Computed values

Task: estimate the transition-state theory on optB88-vdW//r²SCAN+rVV10 result for bis(ethylcyclopentadienyl)ruthenium adsorbed on a full inhibitor layer of butanethiol (bound by BuSH → C4H9* + S* + ½ H2; 2.7 per nm²), less one molecule per cell, on clean W(110) (at a gas pressure of 10 Pa, in a 1.48 nm² simulation cell) (remark: not checked against measurements; with estimated vibrations).
Answer: log10(equilibrium coverage) of the molecularly adsorbed species at 250 °C, as a fraction of sites and with reactions neglected 0.0

Q: What does transition-state theory on HSE06-D3(BJ)//r²SCAN+rVV10 give for butylsilane adsorbed on methylated a-SiO2 representing SiOCH, with surface densities of 2.8 nm⁻² for Si-CH3 and 1.4 nm⁻² for OH (at a gas pressure of 10 Pa, in a 1.45 nm² simulation cell) (remark: not checked against measurements; one patch of a glass that a learned potential made; the slab may have a lower form)?
A: The log10(equilibrium coverage) of the molecularly adsorbed species at 250 °C, as a fraction of sites and with reactions neglected is -7.0.

Q: What does transition-state theory on r²SCAN+rVV10 give for bis(dimethylamino)dimethylsilane adsorbed on a-Al2O3 (7.2 OH/nm²) (at a gas pressure of 10 Pa, in a 1.11 nm² simulation cell) (remark: not checked against measurements; one patch of a glass that a learned potential made; the slab has a lower form)?
A: The log10(equilibrium coverage) of the molecularly adsorbed species at 250 °C, as a fraction of sites and with reactions neglected is -4.6.

Task: estimate the transition-state theory on optB88-vdW//r²SCAN+rVV10 result for HfCl4 adsorbed on a full inhibitor layer of butanethiol (bound by BuSH → C4H9S* + ½ H2; 5.7 per nm²), less one molecule per cell, on clean Ru(0001) (at a gas pressure of 10 Pa, in a 1.57 nm² simulation cell) (remark: not checked against measurements; with estimated vibrations).
Answer: log10(equilibrium coverage) of the molecularly adsorbed species at 250 °C, as a fraction of sites and with reactions neglected -7.9

Task: estimate the transition-state theory on optB88-vdW//r²SCAN+rVV10 result for MoO2Cl2 adsorbed on a full inhibitor layer of pivalic acid (bound by tBuCOOH + NH2* → C5H9O2* + NH3; 3.4 per nm²) on a-Si3N4 surface bearing 4.3 NH2 groups and 4.3 NH groups per nm² (at a gas pressure of 10 Pa, in a 1.16 nm² simulation cell) (remark: not checked against measurements; one patch of a glass that a learned potential made; the slab has a lower form; with estimated vibrations).
Answer: log10(equilibrium coverage) of the molecularly adsorbed species at 400 °C, as a fraction of sites and with reactions neglected -10.2

Q: What does transition-state theory on rev-vdW-DF2//r²SCAN+rVV10 give for tricarbonyl(trimethylenemethane)ruthenium adsorbed on OH-covered wurtzite CoO(0001) (5.7 bridging OH/nm²) as a model for the native oxide on Co (at a gas pressure of 10 Pa, in a 1.40 nm² simulation cell) (remark: not checked against measurements; this method nearly closes the oxide's gap)?
A: The log10(equilibrium coverage) of the molecularly adsorbed species at 250 °C, as a fraction of sites and with reactions neglected is -9.7.

Task: estimate the transition-state theory on ωB97M-V//r²SCAN+rVV10 result for tetrakis(dimethylamido)hafnium adsorbed on a full inhibitor layer of methanesulfonic acid (bound by MeSO3H + OH* → CH3SO3* + H2O; 4.2 per nm²) on a-HfO2 (6.7 OH/nm²) (at a gas pressure of 10 Pa, in a 1.19 nm² simulation cell) (remark: not checked against measurements; one patch of a glass that a learned potential made; with estimated vibrations).
Answer: log10(equilibrium coverage) of the molecularly adsorbed species at 250 °C, as a fraction of sites and with reactions neglected -12.4

Task: estimate the transition-state theory on optB88-vdW//r²SCAN+rVV10 result for pyridine adsorbed on bare Mo(110) (1.12 nm² cell, gas at 10 Pa) (remark: not checked against measurements).
Answer: log10(equilibrium coverage) of the molecularly adsorbed species at 250 °C, as a fraction of sites and with reactions neglected 0.0

Q: What does transition-state theory on optB88-vdW//r²SCAN+rVV10 give for tricarbonyl(2,3-dimethylbutadiene)ruthenium adsorbed on a full inhibitor layer of trimethoxy(propyl)silane (bound by Si(nPr)(OMe)3 → SiC5H13O2* + CH3O*; 1.7 per nm²), less one molecule per cell, on clean (100)-oriented TiN surface (at a gas pressure of 10 Pa, in a 1.78 nm² simulation cell) (remark: not checked against measurements; with estimated vibrations)?
A: The log10(equilibrium coverage) of the molecularly adsorbed species at 250 °C, as a fraction of sites and with reactions neglected is -1.0.

Q: What does transition-state theory on r²SCAN+rVV10 give for HfCl4 adsorbed on Si(100)-(2×1), with one Cl on each dimer atom (1.18 nm² cell, gas at 10 Pa) (remark: not checked against measurements)?
A: The log10(equilibrium coverage) of the molecularly adsorbed species at 250 °C, as a fraction of sites and with reactions neglected is -9.8.

Q: What does transition-state theory on r²SCAN+rVV10 give for bis(ethylcyclopentadienyl)ruthenium adsorbed on a full inhibitor layer of acetic acid (bound by AcOH + OH* → C2H3O2* + H2O; 3.4 per nm²) on amorphous WO3 with 4.1 OH per nm² (a model of tungsten's native oxide) (1.46 nm² cell, gas at 10 Pa) (remark: not checked against measurements; may be too low, as electrons probably enter the slab's coarsely sampled conduction band; one patch of a glass that a learned potential made; with estimated vibrations)?
A: The log10(equilibrium coverage) of the molecularly adsorbed species at 250 °C, as a fraction of sites and with reactions neglected is -6.6.

Task: estimate the transition-state theory on optB88-vdW//r²SCAN+rVV10 result for tricarbonyl(trimethylenemethane)ruthenium adsorbed on a full inhibitor layer of ethanethiol (bound by EtSH → C2H5S* + ½ H2; 6.1 per nm²), less one molecule per cell, on clean Cu(111) (at a gas pressure of 10 Pa, in a 1.48 nm² simulation cell) (remark: not checked against measurements; with estimated vibrations).
Answer: log10(equilibrium coverage) of the molecularly adsorbed species at 250 °C, as a fraction of sites and with reactions neglected -7.8

Task: estimate the transition-state theory on HSE06-D3(BJ)//r²SCAN+rVV10 result for tetrakis(dimethylamido)hafnium adsorbed on a full inhibitor layer of ethanol (bound by EtOH + OH* → C2H5O* + H2O; 4.7 per nm²) on a-Ta2O5 (4.7 OH/nm²) (at a gas pressure of 10 Pa, in a 1.27 nm² simulation cell) (remark: not checked against measurements; one patch of a glass that a learned potential made; the slab has a lower form; with estimated vibrations).
Answer: log10(equilibrium coverage) of the molecularly adsorbed species at 250 °C, as a fraction of sites and with reactions neglected -9.9